{"compound": "Tl2CdSnTe4", "space_group": "I-42m", "system": "(100) face, 4.3 Å thin film", "method": "r2SCAN+rVV10", "electron affinity [eV]": 4.53}